Calculated properties

[LC-ωPBE] BaSrBiTaO6 (Cm): calculated smallest direct gap = 8.712 eV
[DFT-HSE06] CsNaAsH (P3m1): calculated smallest direct gap = 1.777 eV
[DFT-PBEsol] Ga4AlP4As (Imm2), +1.6% biaxial strain in the (010) plane, other dimensions held: calculated smallest direct gap = 1.220 eV
[TASK] thallous hexafluorophosphate (R-3m), +0.8% equibiaxial strain in (0001): calculated smallest direct gap = 8.846 eV